Computed values

| compound | case | functional | reactant Rh-N distance to the leaving group [angstrom] | reactant Rh-O distance to the leaving group [angstrom] | Wiberg-Mayer bond order to the leaving group (total) | q_Bader(LG), reactant (LG = leaving group) [e] | D_e to unrelaxed fragments [kJ/mol] |
|---|---|---|---|---|---|---|---|
| gas-phase reaction Rh(acnac)3 → Rh(acnac)2 + acnac | acnac: 4-methylamino-3-penten-2-onato | PBE0-D3(BJ) | 2.041 | 2.011 | 0.84 | -0.46 | 453 |